First-principles data

| formula | symmetry | measured | method | result |
|---|---|---|---|---|
| BaLaHg₄ | No. 191 | - | r2SCAN | density ρ 10.14 g/cc; decomposition energy ΔE_d (compound minus competing phases) -15 meV/atom; cohesive energy per atom 1.90 eV/atom; density of states at the Fermi level 0.66 per eV per atom |
| MgFeV₂O₈ | No. 2 | - | r2SCAN+U | density ρ 3.62 g/cc |
| Cr3Si-type Nb₃Si | - | Nb3Si (Ni3P type): density = 7.3 g/cm³ | r2SCAN | density ρ 7.69 g/cc; decomposition energy ΔE_d (compound minus competing phases) 85 meV/atom; cohesive energy per atom 6.40 eV/atom; density of states at the Fermi level 1.30 per eV per atom |
| Gd₂IrIn₈ | No. 123 | - | r2SCAN | density ρ 9.07 g/cc; decomposition energy ΔE_d (compound minus competing phases) -3 meV/atom; cohesive energy per atom 3.63 eV/atom; density of states at the Fermi level 0.34 per eV per atom |
| SrNi₃P₃ | No. 223 | - | r2SCAN | density ρ 5.04 g/cc; decomposition energy ΔE_d (compound minus competing phases) 97 meV/atom; cohesive energy per atom 4.38 eV/atom; density of states at the Fermi level 0.60 per eV per atom |
| Ti₄Co₂N | No. 227 | - | r2SCAN | density ρ 6.08 g/cc; decomposition energy ΔE_d (compound minus competing phases) 40 meV/atom; cohesive energy per atom 5.53 eV/atom; density of states at the Fermi level 0.53 per eV per atom |
| SiO₂ | No. 71 | SiO2 (phase not stated): density = 2.65 g/cm³ (crystalline), cohesive energy = 1861.3 kJ/mol (atomization enthalpy from thermochemical formation enthalpies) | PBE | density ρ 1.46 g/cc; decomposition energy ΔE_d (compound minus competing phases) 100 meV/atom; cohesive energy per atom 6.29 eV/atom |
| Cs₂ZnSiTe₄ | No. 5 | - | r2SCAN | density ρ 4.38 g/cc; decomposition energy ΔE_d (compound minus competing phases) -8 meV/atom; cohesive energy per atom 2.87 eV/atom |